VTi2SiC4 (P3m1) by DFT (LDA) => near-Fermi-level density of states (DOS, window half-width ≈ 0.2 eV) 0.373 states/eV per atom